{"formula": "titanium vanadium tin oxide TiVSn2O8", "sg": "No. 71", "xc": "HSE06", "remark": "doubtful: it includes the strain energy of another functional's geometry", "enthalpy of formation [eV per atom]": -2.30}